First-principles data

Calculations on LiRb2S4U (P2/m, no. 10) with r2SCAN+rVV10 yield an average Bader volume of Rb of 26.9 Å³, an average Bader volume of Li of 4.1 Å³, an average Bader volume of U of 18.7 Å³ and an average Bader volume of S of 32.6 Å³. Calculations on ScRuGa3 (Pm-3m) with r2SCAN meta-GGA yield an average Bader volume of Sc of 11.0 Å³, an average Bader volume of Ru of 19.6 Å³ and an average Bader volume of Ga of 16.5 Å³.